With PBEsol, we obtain for ordered Mg₀.₈Cd₀.₂S₀.₂Se₀.₈ (Imm2) a total (electronic + ionic) dielectric constant of 7.6.